Calculated properties

crystal  symmetry  theory  calculated band gap [eV]
LiZn2GaSe4  I-42m, No. 121  WC  1.7